DFT results

Formula, Space group, Theory, Elastic shear modulus [GPa], E-modulus [GPa]
rhombohedral Pt3Cd7, "R3, no. 146", r2SCAN meta-GGA, 26, 67